Calculated properties

aqueous [Sc(C6H4O2)(H2O)4]⁺, octahedral, singlet, ligand bound by 2 phenolic O; ligand, in any protonation state: catecholate; B3LYP-D4/C-PCM with no outer waters; O–H bond length for the most positively charged H: 0.971 angstrom; zero point energy E<sub>ZP</sub>: 478.0 kJ mol⁻¹; CN of Sc: 6